Q: What does PBE0-D3(BJ) on r²SCAN+rVV10 geometries give for the reaction Si-H + CH3OH → Si-OCH3 + H2 of one molecule with one Si-H bond in a-SiN:H with 20 at.% H (Si₄₄N₆₂H₂₆ model) (lowest found in a search over such bonds) (remark: barely checked against measurements; the glass is a bond-switching model; probably about 0.2 eV too low, to judge by coupled cluster on molecules)?
A: The ΔE‡ (relative to the separated gas molecule and glass) is 0.72 eV.

Task: estimate the r²SCAN+rVV10 result for the reaction MoO2Cl2 → MoO2Cl* + Cl* at a full inhibitor layer of acetic acid (bound by AcOH → C2H3O2* + ½ H2; 7.6 per nm²), less one molecule per cell, on Ru(0001) (clean surface) (1.57 nm² cell) (remark: not checked against measurements; from a constrained structure, not a true saddle; the top may be a constrained point on the way into the layer).
Answer: apparent activation energy relative to the separated reactants -0.56 eV

Task: estimate the HSE06-D3(BJ)//r²SCAN+rVV10 result for the reaction Mo(PhEt)2 → Mo(PhEt)* + PhEt (Mo(PhEt)2 = bis(ethylbenzene)molybdenum) at a full inhibitor layer of acetylacetone (enol) (bound by Hacac + NH2* → C5H7O2* + NH3; 3.4 per nm²) on a-Si₃N₄ slab terminated by NH₂ (4.3 nm⁻²) and NH (4.3 nm⁻²) (1.16 nm² cell) (remark: not checked against measurements; from a constrained structure, not a true saddle; its edge-sharing tetrahedra may be unusually reactive; its electronic state is in doubt; one patch of a glass that a learned potential made; the slab has a lower form).
Answer: apparent activation energy relative to the separated reactants 7.65 eV, Ea from the adsorbed state 8.48 eV and shift of the transition-state energy by the inhibitor, inhibited less uninhibited surface, each at its best site 6.95 eV

Q: What does r²SCAN+rVV10 give for the reaction ZrCl4 → ZrCl3* + Cl* at a full inhibitor layer of butanethiol (bound by BuSH → C4H9S* + ½ H2; 5.6 per nm²) on bare TiN(100) (1.78 nm² cell) (remark: not checked against measurements; other bonds change too; the inhibitors move aside, over an unknown barrier; the reference layer relaxed to a lower form; the top may be a constrained point on the way into the layer)?
A: The apparent activation energy relative to the separated reactants is 2.55 eV and the shift of the transition-state energy by the inhibitor, inhibited less uninhibited surface, each at its best site is 4.92 eV.

Q: What does rev-vdW-DF2//r²SCAN+rVV10 give for the reaction [C4H9S]* + MoO2Cl2 → Cl* + [C4H9S]MoO2Cl at a full inhibitor layer of butanethiol (bound by BuSH → C4H9S* + ½ H2; 6.1 per nm²) on bare Cu(111) (1.48 nm² cell) (remark: not checked against measurements; a lower path may exist; from a constrained structure, not a true saddle)?
A: The apparent activation energy relative to the separated reactants is 1.79 eV and the Ea from the adsorbed state is 2.30 eV.

Task: estimate the optB88-vdW//r²SCAN+rVV10 result for the reaction O-H* + Ru(tmm)(CO)3 → O-Ru(CO)3(tmm·H)* (Ru(tmm)(CO)3 = tricarbonyl(trimethylenemethane)ruthenium) at a full inhibitor layer of trimethoxy(propyl)silane (bound by Si(nPr)(OMe)3 + H* → SiC5H13O2* + CH4O; 2.8 per nm²) on amorphous SiO2 with 4.1 OH per nm² (1.45 nm² cell) (remark: not checked against measurements; from a constrained structure, not a true saddle; one patch of a glass that a learned potential made; the slab has a lower form; the true top may be higher).
Answer: apparent activation energy relative to the separated reactants 1.62 eV, Ea from the adsorbed state 2.23 eV and shift of the transition-state energy by the inhibitor, inhibited less uninhibited surface, each at its best site 1.72 eV

Q: What does rev-vdW-DF2//r²SCAN+rVV10 give for the reaction MoCl5 → MoCl4* + Cl* at a full inhibitor layer of dichlorodimethylsilane (bound by SiMe2Cl2 → SiC2H6* + 2 Cl*; 2.0 per nm²), less one molecule per cell, on W(110) (clean surface) (1.48 nm² cell) (remark: not checked against measurements; from a constrained structure, not a true saddle; the inhibitors move aside, over an unknown barrier)?
A: The apparent activation energy relative to the separated reactants is -5.83 eV, the Ea from the adsorbed state is 0.28 eV and the shift of the transition-state energy by the inhibitor, inhibited less uninhibited surface, each at its best site is 0.31 eV.

Q: What does rev-vdW-DF2//r²SCAN+rVV10 give for the reaction O-[C3H9Si]* + MoO2Cl2 → O-MoO2Cl* + [C3H9Si]Cl at a full inhibitor layer of (dimethylamino)trimethylsilane (bound by SiMe3(NMe2) + H* → SiC3H9* + C2H7N; 3.0 per nm²), less one molecule per cell, on hydroxylated m-ZrO₂(1̄11) surface (4.5 bridging OH/nm²) (1.33 nm² cell) (remark: not checked against measurements)?
A: The apparent activation energy relative to the separated reactants is -0.30 eV, the Ea from the adsorbed state is 1.37 eV, the energy of the adsorbed products relative to the separated reactants is -1.79 eV and the energy of the separated products relative to the separated reactants is -1.03 eV.

Task: estimate the optB88-vdW//r²SCAN+rVV10 result for the reaction [C2H6N]* + Ru(tmm)(CO)3 → [C2H6N]Ru(tmm)(CO)2* + CO (Ru(tmm)(CO)3 = tricarbonyl(trimethylenemethane)ruthenium) at a full inhibitor layer of bis(dimethylamino)dimethylsilane (bound by SiMe2(NMe2)2 → SiC4H12N* + C2H6N*; 1.3 per nm²) on clean C54-TiSi₂(001) surface (1.57 nm² cell) (remark: not checked against measurements; a higher saddle may lie on the way; from a constrained structure, not a true saddle; the constraint may raise the top; the slab has a lower form; the true top may be higher).
Answer: apparent activation energy relative to the separated reactants 2.36 eV and Ea from the adsorbed state 3.48 eV

Task: estimate the r²SCAN+rVV10 result for the reaction Si-Si + NH3 → Si-NH2 + H-Si of one molecule with one Si-Si bond in hydrogenated amorphous silicon carbide (a-SiC:H, 42 at.% H, Si₄₀C₄₄H₆₀ cell) (at one 2.39 Å bond picked for a low product, with the attacked Si bonded to 1 H, 2 C and 1 Si, and the leaving Si to 2 C and 2 Si at angles of 95°, 115° and 130° to the bond) (remark: barely checked against measurements; the glass is a bond-switching model; other bonds change too; probably about 0.2 eV too low, to judge by coupled cluster on molecules).
Answer: ΔE‡ (relative to the separated gas molecule and glass) 3.24 eV and activation barrier ΔE‡ referenced to the molecule's most stable precursor state at the bond 3.35 eV

Q: What does r²SCAN on r²SCAN+rVV10 geometries give for the reaction Si-O + NH3 → Si-NH2 + H-O of one molecule with one Si-O bond in a-Al₂SiO₅ (at one 1.66 Å bond picked as typical, with the attacked Si bonded to 4 O, and the leaving O to 1 Si and 2 Al at angles of 106° and 116° to the bond) (remark: barely checked against measurements; a learned potential made the glass; other bonds change too; probably about 0.2 eV too low, to judge by coupled cluster on molecules; the search is unsure in glasses with a metal; the attacked bond doesn't fully break)?
A: The ΔE‡ (relative to the separated gas molecule and glass) is 2.33 eV.

Q: What does r²SCAN+rVV10 give for the reaction Si-C + H2O → Si-OH + H-C of one molecule with one Si-C bond in hydrogenated amorphous silicon carbonitride (SiCN:H) with 21% H (modelled as Si46N32C26H28) (at one 1.91 Å bond picked for a low product, with the attacked Si bonded to 2 N and 2 C, and the leaving C to 1 H and 3 Si at angles of 84°, 114° and 122° to the bond) (remark: barely checked against measurements; the glass is a bond-switching model; this glass's gap and easiest reactions may be those of defects; probably about 0.2 eV too low, to judge by coupled cluster on molecules)?
A: The ΔE‡ (relative to the separated gas molecule and glass) is 0.91 eV and the activation barrier ΔE‡ referenced to the molecule's most stable precursor state at the bond is 1.60 eV.

Task: estimate the optB88-vdW//r²SCAN+rVV10 result for the reaction MoCl5 → MoCl4* + Cl* at a full inhibitor layer of pivalic acid (bound by tBuCOOH + OH* → C5H9O2* + H2O; 3.6 per nm²) on amorphous Al₂O₃ with 7.2 OH per 100 Å² of surface (1.11 nm² cell) (remark: not checked against measurements; from a constrained structure, not a true saddle; one patch of a glass that a learned potential made; the slab has a lower form).
Answer: apparent activation energy relative to the separated reactants 3.10 eV, Ea from the adsorbed state 3.67 eV and shift of the transition-state energy by the inhibitor, inhibited less uninhibited surface, each at its best site 4.69 eV

Q: What does optB88-vdW//r²SCAN+rVV10 give for the reaction MoOF4 → MoOF4* (between the inhibitors) at a full inhibitor layer of butanethiol (bound by BuSH → C4H9S* + ½ H2; 5.9 per nm²), less one molecule per cell, on Mo(110) (clean surface) (1.54 nm² cell) (remark: not checked against measurements; the inhibitors move aside, over an unknown barrier; the top may be a constrained point on the way into the layer)?
A: The apparent activation energy relative to the separated reactants is -1.22 eV.

Q: What does optB88-vdW//r²SCAN+rVV10 give for the reaction [C5H13O2Si]* + Ru(tmm)(CO)3 → [C5H13O2Si]Ru(tmm)(CO)2* + CO (Ru(tmm)(CO)3 = tricarbonyl(trimethylenemethane)ruthenium) at a full inhibitor layer of trimethoxy(propyl)silane (bound by Si(nPr)(OMe)3 + H* → SiC5H13O2* + CH4O; 2.5 per nm²), less one molecule per cell, on amorphous HfO₂ with 6.7 OH per 100 Å² of surface (1.19 nm² cell) (remark: not checked against measurements; an unconfirmed saddle; one patch of a glass that a learned potential made)?
A: The apparent activation energy relative to the separated reactants is 0.92 eV and the Ea from the adsorbed state is 1.83 eV.

Q: What does PBE0-D3(BJ) on r²SCAN+rVV10 geometries give for the reaction Si-O + HF → Si-F + H-O of one molecule with one Si-O bond in amorphous SiO₂ containing one OH for every six silicon atoms (simulated as Si₃₆O₇₅H₆) (at one 1.64 Å bond picked for a low transition state, with the attacked Si bonded to 4 O, and the leaving O to 2 Si at an angle of 120° to the bond) (remark: barely checked against measurements; the glass is a bond-switching model; probably about 0.2 eV too low, to judge by coupled cluster on molecules; counted from a lower form of the glass)?
A: The ΔE‡ (relative to the separated gas molecule and glass) is 0.63 eV.